{"formula": "cubic Ti16NbRu15", "sg": "#225", "xc": "r²SCAN", "shear modulus [GPa]": 109, "Young's modulus [GPa]": 280}
{"formula": "cubic Zn8B12O25", "sg": "#215", "xc": "PBEsol", "shear modulus [GPa]": 89, "Young's modulus [GPa]": 224}
{"formula": "NaBaSb", "sg": "P-62m", "xc": "r²SCAN", "shear modulus [GPa]": 20, "Young's modulus [GPa]": 48}
{"formula": "monoclinic LiAg3O4", "sg": "#14", "xc": "r²SCAN", "shear modulus [GPa]": 25, "Young's modulus [GPa]": 66}
{"formula": "cubic Li3VSe4", "sg": "#215", "xc": "r²SCAN+rVV10", "shear modulus [GPa]": 5, "Young's modulus [GPa]": 12}
{"formula": "orthorhombic ordered CoSe0.5S1.5", "sg": "#19", "xc": "r²SCAN", "shear modulus [GPa]": 60, "Young's modulus [GPa]": 151}
{"formula": "rhombohedral ScTiCN", "sg": "#160", "xc": "r²SCAN", "shear modulus [GPa]": 173, "Young's modulus [GPa]": 415}
{"formula": "monoclinic Ga3SbBr6", "sg": "#4", "xc": "r²SCAN+rVV10", "shear modulus [GPa]": 7, "Young's modulus [GPa]": 18}